First-principles data

Formula  Symmetry  System  Theory  Remark  Maximum PF/τ at 300 K [×10¹⁰ W/(m K² s)]  Maximum PF/τ at 600 K [×10¹⁰ W/(m K² s)]  Maximum PF/τ at 900 K [×10¹⁰ W/(m K² s)]
BaSe2O5  P21/c  holes  r2SCAN+SOC  The holes are so heavy that they may hop rather than move in bands, which the calculation assumes  8.8  15  19
InPt2Ti2Sb  I-42d, tetragonal  holes in the valence band  r2SCAN+SOC  The undoped crystal's own electrons and holes change the coefficient by 10 μV/K or more up to 10¹⁸ per cm³ at 600 K and up to 10¹⁹ at 900 K, and the second set's often at heavier doping and lower temperature too. Those values hang on the gap, and on giving electrons and holes the same relaxation time  11  24  28